Simulation summary

When the initial uptake of (cyclopentadienyl)trimethoxohafnium with no inhibitor on bare Mo(110) versus amorphous SiO2 with 4.1 OH per nm² (precursor at 10 Pa) is calculated with transition-state theory on rev-vdW-DF2//r2SCAN+rVV10 (no better than guessing on published processes) (remark: this method missed its lab check on sticking probabilities; first steps on ideal surfaces, not a film's selectivity; one patch of a glass that a learned potential made; the slab has a lower form; this approach missed its lab check on selectivity; uptake on Mo(110) may be too high), the log10 of the relative uptake rate on Mo(110) versus SiO2 at 150 °C is 0.0, the log10 of the relative uptake rate on Mo(110) versus SiO2 at 250 °C is 0.3 and the log10 of the relative uptake rate on Mo(110) versus SiO2 at 350 °C is 1.6.